GGA-PBEsol gives a neutral V<sub>Ni</sub> center in NiPtCo<sub>2</sub>Fe<sub>4</sub> [#123] (32-atom cell) a mean outward relaxation of the nearest neighbours around the defect of -0.019 Å and a maximum atomic displacement in the host lattice of 0.041 Å.

r²SCAN+D3(BJ) gives a neutral S<sub>Se</sub> center (site 1 of 3) in Sn<sub>2</sub>TaS<sub>3</sub>Se<sub>3</sub> [#156] (36-atom cell) a mean outward relaxation of the nearest neighbours around the defect of -0.018 Å and a maximum atomic displacement in the host lattice of 0.023 Å.

r²SCAN predicts that a neutral Mg<sub>Au</sub> center (next to 6 Au and 8 Mg) in Au<sub>3</sub>Mg<sub>4</sub>Ge [#123] (32-atom cell) has a mean outward relaxation of the nearest neighbours around the defect of 0.040 Å and a maximum atomic displacement in the host lattice of 0.261 Å.

r²SCAN gives a neutral Ru<sub>Mo</sub> center in RuMoNb<sub>2</sub> [#123] (32-atom cell) a mean outward relaxation of the nearest neighbours around the defect of 0.009 Å and a maximum atomic displacement in the host lattice of 0.025 Å.